Computed values

When the gas-phase reaction AlCl2(NEtMe) → AlCl(NEtMe) + Cl is calculated with a collision-limit estimate on ωB97M-V//PBE0-D3(BJ) (remark: not checked against measurements), the log10(k∞,max/s⁻¹) at 200 °C is -39.1, the log10(k∞,max/s⁻¹) at 300 °C is -29.3 and the log10(k∞,max/s⁻¹) at 400 °C is -22.5.